At the PBEsol level, Nb substituting for W (site 1 of 2) in WSiC2 (P3m1) (1 in 8) shows a ΔE_sub of -0.8 eV. According to PET-OMAD-S (machine-learned potential), a mercury-for-antimony substitution in Bi₃SbSeTe₅ (P1, triclinic) (1 in 4) (remark: doubtful: it includes the strain energy of another functional's geometry) has a ΔE_sub of 0.3 eV. At the LAK level, Pb substituting for In in InBr (Cmcm) (1 in 12) (remark: doubtful: it includes the strain energy of another functional's geometry) shows a ΔE_sub of 1.4 eV. At the PBE+D3(BJ) level, S substituting for I (next to 2 Cd) in CdHgI4 (P-4m2) (1 in 16) shows a ΔE_sub of 1.9 eV. At the PET-MAD-S 1.6 (machine-learned potential) level, a gallium-for-cadmium substitution in wurtzite cadmium monosulfide (P6₃mc, hexagonal) (1 in 18) shows a ΔE_sub of 0.2 eV. According to PBE, Mg substituting for Ag (site 2 of 2) in Ag3Cu3N2 (P-4m2) (1 in 12) has a ΔE_sub of -1.1 eV. According to LAK, a gold-for-palladium substitution in PdCoSi₄ (P4/mmm, tetragonal) (1 in 4) (remark: doubtful: it includes the strain energy of another functional's geometry) has a ΔE_sub of 1.4 eV. At the PET-MAD-S 1.6 (machine-learned potential) level, Sb substituting for Ge in GeSi3 (R-3) (1 in 8) shows a ΔE_sub of 0.4 eV. According to rSCAN, an indium-for-silicon substitution in ordered Ge₀.₅Si₀.₅O₂ (I4̄, tetragonal) (1 in 5) (remark: doubtful: it includes the strain energy of another functional's geometry) has a ΔE_sub of 7.4 eV. At the PBEsol level, Na substituting for Ba in Ba2HfZrO6 (P4/mmm) (1 in 6) shows a ΔE_sub of 4.8 eV. At the PET-OMat-S (machine-learned potential) level, a lead-for-arsenic substitution in RuSbAs (Pmn2₁, orthorhombic) (under -1% of biaxial strain in the (010) plane (on the ordered crystal's own axes), 1 in 8) shows a ΔE_sub of 1.7 eV. According to PET-OMAD-S (machine-learned potential), a tin-for-silicon substitution in Nb₄FeSi (P4/mcc, tetragonal) (1 in 4) has a ΔE_sub of 2.0 eV. At the PBEsol level, a zinc-for-tin substitution in Ag₆InSn (P4/mmm, tetragonal) (1 in 4) (remark: doubtful: it includes the strain energy of another functional's geometry) shows a ΔE_sub of 0.1 eV. At the r2SCAN+D3(BJ)-ATM+SOC level, a zinc-for-silicon substitution (next to 1 Nb, 5 Pt and 2 Si) in NbPt₂Si₃ (Pmc2₁, orthorhombic) (1 in 12) (remark: doubtful: it includes the strain energy of another functional's geometry) shows a ΔE_sub of 1.1 eV. According to PET-MAD-S 1.6+D3(BJ) (machine-learned potential), a tellurium-for-selenium substitution (site 3 of 5) in Cd₆SSe₅ (P3m1, trigonal) (1 in 15) has a ΔE_sub of 0.5 eV. According to PBEsol, a gallium-for-aluminum substitution in ordered In₀.₅Al₀.₅N (I4̄2d, tetragonal) (1 in 10) has a ΔE_sub of 1.8 eV. At the MACE-MPA-0+D3(BJ) (machine-learned potential) level, a phosphorus-for-sulfur substitution (site 1 of 3) in ordered MoS₀.₇₅Se₁.₂₅ (P3m1, trigonal) (1 in 9) shows a ΔE_sub of 1.5 eV. According to LDA, an antimony-for-vanadium substitution in MoVS₄ (P6̄m2, hexagonal) (1 in 4) (remark: doubtful: it includes the strain energy of another functional's geometry) has a ΔE_sub of 5.1 eV. According to PET-OMat-S+D3(BJ) (machine-learned potential), a tellurium-for-phosphorus substitution in BaCa₂PAs (P4mm, tetragonal) (1 in 6) has a ΔE_sub of -0.1 eV. At the r2SCAN+D3(BJ)-ATM level, N substituting for S (3-fold site) in Sr2MgB2S6 (C2/m) (1 in 18) (remark: doubtful: it includes the strain energy of another functional's geometry) shows a ΔE_sub of 1.7 eV. According to PBE, Al substituting for Hg in Hg2ZnTe3 (C2) (1 in 8) has a ΔE_sub of 0.0 eV. At the PET-OMAD-S (machine-learned potential) level, a cadmium-for-aluminum substitution (site 7 of 7) in WAl₄ (P1, triclinic) (1 in 24) shows a ΔE_sub of 0.9 eV. At the PET-OMat-S (machine-learned potential) level, Cr substituting for V in ScVSi2S2 (P4mm) (1 in 4) shows a ΔE_sub of 1.2 eV. At the PBEsol level, a tin-for-indium substitution in InGaAlP₃ (P3m1, trigonal) (1 in 4) (remark: doubtful: it includes the strain energy of another functional's geometry) shows a ΔE_sub of 1.0 eV.